Relaxed structures from a DFT study of these cases:
- C on Ga's site with added H near the interface of Al2O3 on GaN(0001)
- C on Ga's site near the interface of Al2O3 on GaN(0001)

They can include metastable forms and reference structures, such as a clean host or a free molecule. Learned potentials proposed many of the starting structures, and made any amorphous part.

A periodic cell (Al52CGa74H4N75O79, charge +1), relaxed in r2SCAN:
285
Lattice="11.4785 0 0 -0.4415 11.47 0 -0.3313 -0.3754 23.6772" pbc="T T T"
N 0.797 10.092 0.038
N 8.741 2.458 0.123
N 2.52 4.011 0.1
N 7.865 5.502 0.066
N 6.538 0.173 0.245
N 0.337 1.679 0.218
N 10.955 4.79 0.153
N 4.743 6.27 0.194
N 6.971 8.555 0.172
N 3.9 9.365 0.215
N 1.688 7.058 0.251
N 10.043 7.829 0.292
N 9.161 10.884 0.308
Ga 5.157 1.486 0.681
Ga 2.159 2.198 0.713
Ga 7.354 3.741 0.683
Ga 10.476 3.006 0.778
Ga 4.311 4.468 0.762
Ga 1.226 5.252 0.824
Ga 9.577 6.013 0.825
Ga 6.553 6.75 0.785
Ga 3.472 7.573 0.84
Ga 0.344 8.355 0.793
Ga 5.673 9.827 0.833
Ga 2.537 10.627 0.762
Ga 10.975 11.325 0.821
Ga 8.301 0.732 0.854
Ga 8.695 9.075 0.905
N 5.177 1.44 2.68
N 2.109 2.212 2.691
N 10.508 2.963 2.735
N 7.399 3.737 2.693
N 4.302 4.494 2.729
N 0.356 8.33 2.719
N 8.29 0.69 2.785
N 1.226 5.295 2.786
N 9.625 6.04 2.799
N 6.521 6.79 2.752
N 3.406 7.565 2.797
N 8.754 9.072 2.848
N 5.66 9.851 2.775
N 2.518 10.611 2.752
N 10.973 11.346 2.783
Ga 5.637 3.219 3.338
Ga 6.507 0.188 3.37
Ga 3.421 0.934 3.352
Ga 0.359 1.683 3.368
Ga 8.725 2.485 3.374
Ga 2.543 3.99 3.371
Ga 10.94 4.74 3.391
Ga 7.842 5.51 3.37
Ga 4.748 6.277 3.367
Ga 1.626 7.09 3.427
Ga 10.126 7.819 3.422
Ga 6.972 8.564 3.413
Ga 3.879 9.361 3.374
Ga 0.784 10.045 3.438
Ga 9.178 10.885 3.401
N 6.514 0.184 5.318
N 3.377 0.899 5.315
N 0.355 1.621 5.328
N 8.737 2.472 5.329
N 5.632 3.233 5.302
N 2.504 4.036 5.333
N 10.938 4.721 5.342
N 7.881 5.563 5.325
N 4.701 6.32 5.324
N 3.89 9.361 5.322
N 9.181 10.883 5.345
N 7.035 8.581 5.357
N 1.41 7.285 5.455
N 10.408 7.9 5.453
N 0.704 9.754 5.459
Ga 5.168 1.437 5.949
Ga 4.3 4.511 5.933
Ga 8.281 0.687 5.966
Ga 2.088 2.21 5.981
Ga 10.51 2.924 5.984
Ga 7.414 3.753 5.954
Ga 1.167 5.311 6.005
Ga 9.674 6.037 5.978
Ga 6.517 6.808 5.956
Ga 3.375 7.62 5.965
C 0.347 8.311 5.976
Ga 8.825 9.103 5.988
Ga 5.669 9.869 5.961
Ga 2.529 10.562 5.986
Ga 10.939 11.303 6.007
N 0.346 8.31 7.563
N -0.079 -0.106 7.939
N 8.29 0.669 7.912
N 5.169 1.449 7.89
N 2.091 2.203 7.932
N 10.518 2.94 7.937
N 7.413 3.741 7.899
N 4.308 4.512 7.869
N 1.204 5.26 7.95
N 9.609 6.014 7.905
N 6.533 6.815 7.891
N 3.422 7.581 7.89
N 8.77 9.093 7.916
N 5.638 9.881 7.899
N 2.536 10.623 7.911
Ga 8.732 2.45 8.546
Ga 5.631 3.233 8.504
Ga 2.569 3.98 8.539
Ga 4.762 6.298 8.485
Ga 1.661 7.066 8.485
Ga 10.081 7.789 8.495
Ga 6.979 8.614 8.512
Ga 3.875 9.366 8.54
Ga 0.787 10.062 8.521
Ga 6.508 0.205 8.558
Ga 3.419 0.934 8.577
Ga 0.349 1.662 8.629
Ga 10.896 4.734 8.582
Ga 7.836 5.53 8.553
Ga 9.186 10.886 8.581
N 5.628 3.254 10.427
N 4.773 6.322 10.401
N 6.99 8.667 10.436
N 6.484 0.252 10.499
N 3.394 0.924 10.524
N 8.739 2.451 10.478
N 2.596 3.98 10.491
N 10.872 4.739 10.543
N 7.812 5.538 10.508
N 1.678 7.045 10.474
N 10.094 7.76 10.457
N 3.857 9.376 10.465
N 0.794 9.993 10.493
N 9.213 10.888 10.512
N 0.345 1.628 10.614
Ga 7.391 3.722 11.048
Ga 1.221 5.228 10.977
Ga 10.475 2.922 11.144
Ga 4.373 4.558 11.066
Ga 6.503 6.871 11.063
Ga 3.476 7.589 11.06
Ga 8.782 9.102 11.057
Ga 5.633 9.925 11.064
Ga 8.276 0.668 11.18
Ga 5.141 1.52 11.168
Ga 2.121 2.214 11.192
Ga 9.538 6.029 11.247
Ga 0.338 8.235 11.228
Ga 2.529 10.605 11.175
Ga -0.507 11.257 11.264
H 8.312 0.598 12.711
O 1.112 5.044 12.81
O 6.567 7.396 12.82
O 4.779 1.937 12.943
O 7.318 3.367 12.866
O 4.774 4.782 12.905
O 3.858 7.511 12.865
O 9.085 8.943 12.881
O 5.314 10.014 12.87
O 1.841 2.463 13.024
O 10.403 3.011 13.072
O 9.036 6.139 13.104
O 0.231 7.848 13.122
O -0.236 10.687 13.051
O 2.542 10.829 13.053
Al 8.13 7.676 13.641
Al 5.607 3.31 13.742
Al 0.523 3.601 13.78
Al 5.276 8.404 13.797
Al 8.733 2.909 13.88
Al 4.027 6.076 13.902
Al 0.849 6.385 13.922
Al 4.141 10.93 13.939
Al 10.568 9.191 14.049
Al 1.13 11.12 14.279
Al 2.862 2.389 14.497
O 8.668 1.338 14.742
O -0.275 5.237 14.813
O 2.431 6.198 14.754
O 6.966 8.635 14.834
Al 9.348 5.746 14.891
O 5.559 0.474 15.006
O 4.128 3.594 14.982
O 5.077 6.88 15.043
O 4.234 9.44 14.963
O 9.659 7.629 15.079
O 3.08 0.721 15.172
O 0.432 0.77 15.16
O 6.664 2.983 15.218
O 8.985 4.03 15.17
O 0.709 9.607 15.209
O 9.442 10.248 15.182
O 1.376 3.134 15.341
Al 10.155 0.502 15.359
Al 7.042 1.181 15.589
O 7.529 5.953 15.626
Al 7.964 9.649 15.925
Al 6.502 7.33 16.108
Al 7.469 4.232 16.276
Al 4.524 0.843 16.494
Al 2.425 6.497 16.503
Al 0.637 1.98 16.623
Al -0.157 5.078 16.625
O 7.276 11.103 16.559
Al 4.343 3.966 16.712
Al 4.072 9.169 16.654
O 10.34 1.449 16.83
O 2.593 8.222 16.84
O 9.729 5.834 16.948
O 0.745 6.517 16.889
Al 0.976 9.093 16.876
Al 9.623 7.618 17.007
O 7.974 8.277 17.062
O 6.163 1.447 17.205
O 3.821 2.366 17.265
O 5.332 8.063 17.341
O 5.923 4.532 17.353
O 3.227 5.214 17.409
O 10.764 8.915 17.424
O 0.007 3.565 17.499
O 3.985 10.762 17.461
O 8.509 3.825 17.763
Al 9.566 2.46 18.021
Al 7.156 0.371 18.08
O 1.527 1.395 18.107
O 1.554 9.855 18.467
Al 9.059 5.366 18.69
O 8.502 1.193 18.762
Al 3.283 2.317 18.946
O 9.695 7.23 18.998
Al 5.073 7.685 19.057
Al 10.268 9.311 19.108
Al 1.533 -0.02 19.2
Al 5.889 4.64 19.178
O 5.91 10.807 19.26
O -0.63 11.028 19.306
Al 0.308 3.485 19.385
O 2.133 3.679 19.356
O 10.705 4.969 19.442
Al 2.93 5.323 19.377
O 4.65 6.017 19.419
O 3.748 8.82 19.429
O 8.681 10.125 19.372
Al 4.095 10.66 19.363
O 10.571 2.205 19.5
O 1.672 6.646 19.461
O 3.396 0.61 19.609
Al 9.866 0.51 19.689
O 4.801 3.279 19.668
O 7.53 5.202 19.706
Al 1.943 8.451 19.65
Al -0.199 6.672 19.817
Al 7.11 9.697 19.882
O 6.488 8.105 19.951
O 0.109 8.511 20.081
O 1.578 -0.275 21.141
O 0.533 3.635 21.324
O 3.044 5.141 21.315
O 3.976 10.625 21.342
O 9.327 0.634 21.428
O 6.729 2.095 21.358
Al 5.233 2.948 21.549
O 2.036 8.652 21.478
O 3.405 2.291 21.577
O 8.962 3.862 21.599
O 5.801 4.776 21.559
Al 7.597 5.131 21.647
O 10.779 6.32 21.563
Al 3.163 0.462 21.68
O 8.011 6.919 21.734
O 7.241 9.762 21.656
O 4.826 7.647 21.771
O 10.026 9.263 21.759
Al 0.472 9.596 21.759
Al 8.346 2.136 21.907
Al 2.232 3.648 21.877
Al 10.607 4.525 21.937
Al 6.627 8.072 21.898
Al 4.473 5.901 22.002
Al 3.657 9.008 22.026
Al 9.62 7.526 22.14
Al 8.767 10.479 22.158
H 6.239 -0.231 22.9
H -0.017 1.27 22.874
H 1.375 6.691 22.907
N 3.088 0.509 23.673
N 5.26 2.867 23.671

A periodic cell (Al52CGa74H4N75O79, charge +2, net moment 1 μB), relaxed in r2SCAN:
285
Lattice="11.4785 0 0 -0.4415 11.47 0 -0.3313 -0.3754 23.6772" pbc="T T T"
N 0.797 10.098 0.02
N 8.737 2.459 0.115
N 2.525 4.005 0.076
N 10.949 4.785 0.12
N 7.856 5.497 0.054
N 6.535 0.174 0.234
N 0.337 1.686 0.195
N 4.748 6.265 0.178
N 1.695 7.051 0.223
N 6.963 8.552 0.16
N 3.904 9.366 0.192
N 10.033 7.828 0.281
N 9.153 10.889 0.288
Ga 5.157 1.487 0.668
Ga 2.16 2.198 0.692
Ga 7.349 3.737 0.67
Ga 4.31 4.466 0.744
Ga 0.346 8.352 0.727
Ga 2.547 10.631 0.721
Ga 8.295 0.736 0.839
Ga 10.472 3.006 0.756
Ga 1.222 5.236 0.774
Ga 9.571 5.997 0.781
Ga 6.553 6.748 0.77
Ga 3.486 7.574 0.799
Ga 5.672 9.83 0.816
Ga 10.965 11.336 0.775
Ga 8.681 9.086 0.867
N 5.179 1.44 2.673
N 2.109 2.21 2.678
N 10.507 2.962 2.72
N 7.398 3.735 2.686
N 4.301 4.495 2.718
N 1.223 5.278 2.748
N 6.523 6.789 2.742
N 0.36 8.328 2.665
N 2.537 10.617 2.72
N 10.962 11.358 2.747
N 8.289 0.691 2.773
N 9.621 6.021 2.765
N 3.424 7.569 2.763
N 8.742 9.083 2.817
N 5.661 9.852 2.763
Ga 3.425 0.941 3.337
Ga 5.637 3.219 3.327
Ga 1.653 7.066 3.289
Ga 10.096 7.808 3.272
Ga 0.794 10.076 3.302
Ga 6.508 0.19 3.36
Ga 0.36 1.689 3.352
Ga 8.725 2.485 3.362
Ga 2.547 3.985 3.355
Ga 10.94 4.733 3.369
Ga 7.837 5.505 3.355
Ga 4.754 6.272 3.353
Ga 6.967 8.563 3.399
Ga 3.886 9.363 3.354
Ga 9.174 10.891 3.381
N 6.516 0.184 5.311
N 3.372 0.892 5.304
N 0.357 1.61 5.316
N 8.739 2.471 5.321
N 5.63 3.236 5.294
N 2.499 4.042 5.321
N 10.939 4.717 5.325
N 7.89 5.568 5.314
N 4.695 6.327 5.313
N 7.047 8.581 5.346
N 3.895 9.362 5.307
N 9.182 10.885 5.329
N 1.366 7.332 5.367
N 10.473 7.92 5.37
N 0.689 9.687 5.37
C 0.347 8.313 5.455
Ga 5.17 1.439 5.944
Ga 7.414 3.752 5.948
Ga 4.298 4.514 5.93
Ga 8.278 0.691 5.964
Ga 2.087 2.207 5.978
Ga 10.509 2.917 5.981
Ga 1.156 5.299 6.002
Ga 9.68 6.017 5.973
Ga 6.521 6.809 5.952
Ga 3.384 7.633 5.959
Ga 8.825 9.119 5.983
Ga 5.678 9.871 5.959
Ga 2.548 10.558 5.98
Ga 10.924 11.305 6.004
N -0.065 -0.112 7.935
N 8.299 0.66 7.909
N 5.172 1.446 7.882
N 2.093 2.202 7.927
N 10.522 2.948 7.931
N 7.417 3.739 7.889
N 4.309 4.513 7.864
N 1.213 5.274 7.944
N 9.614 6.029 7.899
N 6.537 6.814 7.885
N 3.407 7.572 7.883
N 8.78 9.078 7.909
N 5.632 9.876 7.895
N 2.52 10.619 7.905
N 0.344 8.31 8.239
Ga 8.736 2.448 8.544
Ga 5.634 3.232 8.499
Ga 2.573 3.976 8.542
Ga 4.768 6.298 8.486
Ga 6.977 8.614 8.515
Ga 3.866 9.362 8.548
Ga 6.511 0.202 8.557
Ga 3.424 0.936 8.578
Ga 0.349 1.669 8.632
Ga 10.902 4.743 8.592
Ga 7.836 5.524 8.554
Ga 1.709 7.024 8.627
Ga 10.021 7.77 8.631
Ga 9.196 10.875 8.593
Ga 0.803 10.125 8.66
N 5.631 3.254 10.417
N 4.783 6.325 10.4
N 6.995 8.669 10.438
N 6.487 0.251 10.495
N 3.398 0.92 10.524
N 8.741 2.45 10.472
N 2.599 3.974 10.493
N 7.819 5.532 10.508
N 3.854 9.375 10.473
N 9.222 10.883 10.525
N 0.344 1.63 10.616
N 10.877 4.741 10.55
N 1.709 7.019 10.589
N 10.061 7.747 10.568
N 0.805 10.025 10.606
Ga 7.391 3.717 11.048
Ga 1.226 5.204 11.026
Ga 4.38 4.558 11.067
Ga 6.516 6.869 11.074
Ga 3.503 7.589 11.105
Ga 8.766 9.116 11.118
Ga 5.637 9.925 11.065
Ga 8.277 0.671 11.181
Ga 5.146 1.524 11.166
Ga 2.125 2.208 11.203
Ga 10.474 2.923 11.151
Ga 2.55 10.614 11.227
Ga 9.532 6.007 11.299
Ga 0.341 8.233 11.281
Ga -0.515 11.278 11.326
H 8.316 0.597 12.711
O 1.099 5.028 12.844
O 6.599 7.394 12.829
O 4.779 1.947 12.932
O 7.319 3.363 12.863
O 4.785 4.785 12.9
O 3.898 7.513 12.893
O 9.082 8.966 12.933
O 5.338 10.003 12.872
O 1.832 2.451 13.031
O 10.393 3.006 13.076
O 9.039 6.126 13.139
O -0.244 10.715 13.105
O 2.562 10.831 13.094
O 0.23 7.851 13.167
Al 5.606 3.311 13.74
Al 8.151 7.672 13.68
Al 0.508 3.589 13.799
Al 5.309 8.391 13.814
Al 8.723 2.905 13.892
Al 4.044 6.066 13.918
Al 4.171 10.902 13.944
Al 0.847 6.38 13.953
Al 10.576 9.205 14.095
Al 1.141 11.137 14.329
Al 2.852 2.397 14.509
O 8.659 1.329 14.745
O -0.279 5.231 14.836
O 2.445 6.196 14.754
Al 9.351 5.733 14.924
O 6.972 8.626 14.855
O 5.543 0.484 15.004
O 4.123 3.604 14.979
O 4.266 9.429 14.973
O 5.094 6.859 15.063
O 9.649 7.626 15.102
O 3.057 0.739 15.205
O 0.429 0.778 15.2
O 6.66 2.983 15.213
O 8.979 4.02 15.186
O 0.711 9.609 15.232
O 9.446 10.254 15.228
O 1.374 3.141 15.347
Al 10.152 0.513 15.383
Al 7.032 1.179 15.589
O 7.542 5.953 15.655
Al 7.96 9.65 15.947
Al 6.507 7.324 16.133
Al 7.459 4.229 16.282
Al 4.507 0.851 16.495
Al 2.444 6.513 16.497
Al 0.635 2.003 16.642
Al -0.131 5.106 16.642
O 7.253 11.102 16.563
Al 4.331 3.972 16.711
Al 4.087 9.176 16.664
O 10.327 1.497 16.834
O 0.75 6.579 16.846
O 2.616 8.228 16.85
Al 0.973 9.052 16.886
O 9.746 5.833 16.973
Al 9.614 7.617 17.024
O 7.968 8.281 17.089
O 6.15 1.457 17.203
O 3.808 2.376 17.266
O 5.911 4.535 17.35
O 3.21 5.216 17.414
O 5.335 8.065 17.354
O 10.757 8.908 17.438
O 0.058 3.605 17.517
O 3.984 10.768 17.464
O 8.494 3.833 17.775
Al 9.521 2.457 18.038
Al 7.131 0.373 18.08
O 1.519 1.416 18.133
O 1.55 9.848 18.469
Al 9.055 5.367 18.703
O 8.482 1.182 18.769
Al 3.277 2.317 18.948
O 9.689 7.224 19.019
Al 5.069 7.681 19.063
Al 10.267 9.318 19.112
Al 1.532 -0.022 19.196
Al 5.882 4.637 19.172
O 5.902 10.801 19.26
O -0.632 11.034 19.302
Al 0.308 3.474 19.381
O 2.138 3.68 19.385
Al 2.92 5.328 19.373
O 4.642 6.013 19.424
O 1.656 6.646 19.449
O 3.746 8.817 19.443
O 8.682 10.128 19.385
Al 4.091 10.659 19.361
O 10.55 2.211 19.494
O 10.691 4.959 19.483
O 3.393 0.607 19.607
Al 1.94 8.45 19.647
Al 9.861 0.509 19.685
O 4.804 3.272 19.664
O 7.518 5.207 19.706
Al -0.206 6.675 19.828
O 6.49 8.099 19.948
Al 7.106 9.693 19.872
O 0.105 8.517 20.088
O 1.576 -0.275 21.135
O 0.526 3.61 21.322
O 3.03 5.154 21.313
O 3.978 10.629 21.338
O 9.327 0.638 21.424
O 6.722 2.077 21.356
Al 5.231 2.939 21.532
O 2.033 8.648 21.475
O 3.411 2.289 21.569
O 8.947 3.859 21.588
O 5.794 4.765 21.554
Al 7.586 5.127 21.632
O 10.784 6.327 21.573
O 7.23 9.76 21.649
Al 3.164 0.463 21.662
O 8.005 6.912 21.731
Al 0.469 9.597 21.737
Al 2.232 3.643 21.844
O 4.826 7.641 21.762
O 10.019 9.263 21.756
Al 8.34 2.134 21.895
Al 10.598 4.52 21.891
Al 6.622 8.068 21.882
Al 4.473 5.895 21.982
Al 3.661 9.005 21.998
Al 9.61 7.527 22.123
Al 8.757 10.481 22.135
H -0.013 1.29 22.85
H 6.234 -0.228 22.889
H 1.392 6.678 22.879
N 3.09 0.514 23.658
N 5.259 2.864 23.667

A periodic cell (Al52CGa74H4N75O79, charge +2, net moment 1 μB), relaxed in r2SCAN:
285
Lattice="11.4785 0 0 -0.4415 11.47 0 -0.3313 -0.3754 23.6772" pbc="T T T"
N 7.856 5.492 0.047
N 0.805 10.104 0.033
N 8.736 2.456 0.113
N 2.529 3.999 0.063
N 10.95 4.78 0.101
N 6.534 0.17 0.231
N 0.338 1.685 0.18
N 4.751 6.258 0.175
N 6.963 8.547 0.155
N 3.907 9.36 0.18
N 1.708 7.04 0.267
N 10.049 7.829 0.318
N 9.148 10.892 0.276
Ga 0.353 8.346 0.496
Ga 5.158 1.485 0.669
Ga 2.162 2.193 0.689
Ga 7.346 3.731 0.675
Ga 4.311 4.459 0.747
Ga 2.574 10.636 0.728
Ga 8.29 0.736 0.845
Ga 10.47 3.002 0.754
Ga 1.217 5.198 0.783
Ga 9.569 5.965 0.788
Ga 6.556 6.742 0.774
Ga 3.52 7.576 0.818
Ga 5.672 9.829 0.819
Ga 10.946 11.353 0.779
Ga 8.665 9.104 0.876
N 5.179 1.436 2.668
N 2.107 2.194 2.67
N 10.499 2.963 2.714
N 7.39 3.721 2.682
N 4.298 4.487 2.716
N 1.219 5.243 2.728
N 9.602 5.992 2.742
N 6.527 6.783 2.74
N 2.545 10.617 2.696
N 10.945 11.371 2.722
N 8.285 0.684 2.773
N 3.442 7.562 2.752
N 8.711 9.09 2.799
N 5.645 9.85 2.761
Ga 3.432 0.939 3.345
Ga 5.633 3.21 3.336
Ga 6.504 0.184 3.369
Ga 0.349 1.698 3.358
Ga 8.72 2.477 3.37
Ga 2.549 3.96 3.364
Ga 10.934 4.729 3.384
Ga 7.825 5.483 3.367
Ga 4.767 6.26 3.366
Ga 1.742 6.958 3.374
Ga 9.954 7.76 3.365
N 0.341 8.306 3.417
Ga 6.943 8.564 3.411
Ga 3.875 9.357 3.372
Ga 0.815 10.195 3.376
Ga 9.169 10.885 3.395
C 0.339 8.303 5.004
N 6.513 0.176 5.314
N 3.369 0.885 5.305
N 0.35 1.607 5.316
N 8.736 2.464 5.323
N 5.628 3.228 5.297
N 2.495 4.034 5.323
N 10.936 4.718 5.33
N 7.886 5.56 5.318
N 4.694 6.32 5.317
N 1.437 7.247 5.33
N 10.361 7.879 5.33
N 3.883 9.354 5.315
N 0.709 9.79 5.328
N 9.182 10.873 5.334
N 7.039 8.577 5.35
Ga 5.164 1.429 5.95
Ga 4.294 4.508 5.935
Ga 8.28 0.678 5.97
Ga 2.083 2.201 5.98
Ga 10.508 2.917 5.985
Ga 7.413 3.748 5.955
Ga 1.157 5.321 6.006
Ga 9.686 6.041 5.981
Ga 6.517 6.804 5.958
Ga 3.353 7.62 5.967
Ga 8.84 9.095 5.991
Ga 5.666 9.862 5.967
Ga 2.513 10.54 5.986
Ga 10.939 11.279 6.008
N -0.073 -0.113 7.943
N 8.294 0.657 7.914
N 5.168 1.442 7.886
N 2.089 2.196 7.929
N 10.517 2.944 7.934
N 7.412 3.734 7.896
N 4.307 4.508 7.868
N 9.607 6.02 7.911
N 6.534 6.81 7.891
N 3.409 7.569 7.894
N 8.771 9.079 7.92
N 5.628 9.873 7.902
N 2.519 10.616 7.914
N 1.209 5.265 7.953
N 0.34 8.306 8.239
Ga 8.733 2.444 8.548
Ga 5.629 3.227 8.504
Ga 2.567 3.972 8.541
Ga 4.765 6.295 8.489
Ga 6.973 8.612 8.52
Ga 6.507 0.199 8.561
Ga 3.42 0.928 8.579
Ga 0.342 1.663 8.631
Ga 10.898 4.739 8.594
Ga 7.833 5.519 8.559
Ga 1.704 7.02 8.619
Ga 10.018 7.767 8.625
Ga 3.861 9.359 8.551
Ga 9.192 10.872 8.598
Ga 0.797 10.12 8.656
N 5.627 3.248 10.426
N 4.78 6.322 10.407
N 6.989 8.666 10.446
N 6.482 0.252 10.501
N 3.395 0.915 10.528
N 8.738 2.447 10.478
N 2.597 3.97 10.495
N 7.813 5.529 10.516
N 3.851 9.373 10.479
N 9.216 10.883 10.534
N 0.338 1.627 10.617
N 10.873 4.738 10.555
N 1.706 7.016 10.59
N 10.055 7.745 10.568
N 0.799 10.023 10.609
Ga 1.223 5.201 11.021
Ga 7.388 3.713 11.051
Ga 4.376 4.555 11.066
Ga 6.511 6.867 11.078
Ga 3.499 7.588 11.102
Ga 8.764 9.114 11.118
Ga 5.632 9.925 11.067
Ga 8.272 0.669 11.188
Ga 5.136 1.52 11.173
Ga 2.119 2.204 11.19
Ga 10.471 2.921 11.152
Ga 2.543 10.609 11.228
Ga 9.529 6.006 11.293
Ga 0.337 8.229 11.273
Ga -0.518 11.275 11.329
H 8.307 0.601 12.719
O 1.096 5.022 12.843
O 6.593 7.394 12.838
O 4.758 1.948 12.948
O 7.319 3.357 12.87
O 4.792 4.784 12.902
O 3.903 7.521 12.894
O 9.08 8.97 12.938
O 5.336 10.016 12.876
O 1.835 2.439 13.02
O 10.399 3.004 13.085
O 9.036 6.128 13.14
O -0.247 10.719 13.117
O 2.557 10.824 13.097
O 0.224 7.847 13.163
Al 5.611 3.311 13.744
Al 8.148 7.675 13.676
Al 0.525 3.575 13.789
Al 5.307 8.407 13.811
Al 8.729 2.909 13.897
Al 4.058 6.072 13.908
Al 0.853 6.381 13.942
Al 4.165 10.921 13.949
Al 10.577 9.207 14.091
Al 1.144 11.116 14.338
Al 2.881 2.381 14.476
O 2.455 6.189 14.738
O 8.67 1.334 14.756
O -0.271 5.25 14.849
Al 9.36 5.737 14.912
O 6.97 8.631 14.858
O 5.559 0.489 15.009
O 4.133 3.597 14.981
O 4.272 9.442 14.975
O 5.088 6.861 15.077
O 9.638 7.626 15.107
O 3.083 0.728 15.198
O 0.453 0.763 15.229
O 6.667 2.989 15.22
O 8.978 4.032 15.189
O 0.71 9.577 15.231
O 9.452 10.264 15.237
O 1.397 3.132 15.329
Al 10.171 0.524 15.388
Al 7.042 1.188 15.593
O 7.552 5.964 15.681
Al 7.96 9.662 15.941
Al 6.505 7.333 16.135
Al 7.459 4.239 16.285
Al 4.517 0.858 16.494
Al 2.482 6.527 16.471
Al 0.657 2.034 16.637
Al -0.101 5.165 16.646
O 7.253 11.107 16.568
Al 4.326 3.97 16.709
Al 4.105 9.193 16.664
O 10.342 1.559 16.815
O 0.769 6.674 16.798
O 2.658 8.227 16.856
Al 0.965 8.954 16.867
O 9.771 5.85 17.008
Al 9.592 7.626 17.009
O 7.962 8.302 17.099
O 6.157 1.468 17.21
O 3.81 2.376 17.273
O 5.904 4.537 17.353
O 3.194 5.216 17.41
O 5.346 8.078 17.363
O 10.742 8.897 17.437
O 0.127 3.669 17.522
O 3.998 10.778 17.474
O 8.494 3.849 17.782
Al 9.499 2.459 18.036
Al 7.126 0.37 18.081
O 1.52 1.433 18.139
O 1.542 9.823 18.453
Al 9.056 5.376 18.719
O 8.487 1.172 18.762
Al 3.282 2.316 18.955
O 9.679 7.23 19.06
Al 5.069 7.68 19.064
Al 10.265 9.319 19.099
Al 1.539 -0.031 19.164
Al 5.88 4.635 19.172
O 5.909 10.797 19.266
O -0.628 11.037 19.288
Al 0.318 3.479 19.374
O 2.152 3.682 19.407
Al 2.913 5.335 19.369
O 4.635 6.013 19.42
O 1.637 6.649 19.441
O 8.691 10.129 19.409
Al 4.097 10.659 19.364
O 10.549 2.224 19.474
O 10.681 4.96 19.535
O 3.748 8.816 19.457
O 3.39 0.598 19.603
Al 1.941 8.451 19.636
Al 9.871 0.516 19.682
O 4.812 3.265 19.667
O 7.513 5.211 19.715
Al -0.215 6.686 19.85
Al 7.11 9.684 19.869
O 6.492 8.091 19.953
O 0.101 8.531 20.093
O 1.573 -0.273 21.128
O 0.527 3.597 21.319
O 3.017 5.17 21.317
O 3.977 10.627 21.336
O 9.336 0.644 21.419
O 6.725 2.07 21.353
Al 5.235 2.932 21.534
O 2.025 8.643 21.476
O 3.415 2.285 21.561
O 8.942 3.857 21.586
O 5.788 4.761 21.553
Al 7.578 5.117 21.639
O 10.799 6.35 21.607
O 7.229 9.756 21.647
Al 3.164 0.463 21.656
O 8.001 6.909 21.748
Al 0.467 9.608 21.697
Al 2.234 3.64 21.828
O 4.823 7.637 21.759
O 10.022 9.261 21.779
Al 8.34 2.133 21.897
Al 10.598 4.517 21.865
Al 6.614 8.068 21.884
Al 4.47 5.892 21.982
Al 3.66 9.001 21.988
Al 9.591 7.53 22.121
Al 8.751 10.487 22.125
H -0.013 1.299 22.835
H 6.235 -0.232 22.886
H 1.429 6.652 22.919
N 3.09 0.511 23.647
N 5.259 2.86 23.66
